First-principles data

r2SCAN meta-GGA run on Zr₂GeN in P6₃/mmc, hexagonal finished: volume = 15.9 Å³/atom
r2SCAN meta-GGA run on Zn₁₁CuMg in C2/m, monoclinic finished: volume = 14.7 Å³/atom
r2SCAN meta-GGA run on AgZr₆Te₂ in P6̄2m, hexagonal finished: volume = 22.3 Å³/atom
r2SCAN+rVV10 run on C7H13N3O3 in P-1 finished: volume = 7.9 Å³/atom
r2SCAN meta-GGA run on SnZn₂AuBa in I4mm, tetragonal finished: volume = 24.1 Å³/atom
r2SCAN+U run on AmMn₃Ra₄O₁₂ in R3̄m, rhombohedral finished: volume = 14.5 Å³/atom
r2SCAN meta-GGA run on InPt in P6₃/mmc, hexagonal finished: volume = 20.3 Å³/atom
r2SCAN+U+rVV10 run on Fe₂MnBr₈ in C2/m, monoclinic finished: volume = 30.2 Å³/atom
r2SCAN meta-GGA run on Li₂AsHS₄ in Pmn2₁, orthorhombic finished: volume = 21.1 Å³/atom
r2SCAN meta-GGA run on InAu₆Ag₂ in C2/m, monoclinic finished: volume = 17.9 Å³/atom
r2SCAN+U run on NpTl₃I₈ in C222, orthorhombic finished: volume = 47.4 Å³/atom
r2SCAN+U run on PbCoTc2O8 in C2/m finished: volume = 15.6 Å³/atom
r2SCAN meta-GGA run on PbCsBrF₂ in Cmcm, orthorhombic finished: volume = 27.6 Å³/atom
r2SCAN meta-GGA run on Al₂NiY in Cmmm, orthorhombic finished: volume = 18.4 Å³/atom
r2SCAN+rVV10 run on C₂₆H₂₀N₄O₁₈Tb₂ in P1̄, triclinic finished: volume = 9.9 Å³/atom
r2SCAN+U run on CrRbFr₂F₆ in Fm3̄m, cubic finished: volume = 19.9 Å³/atom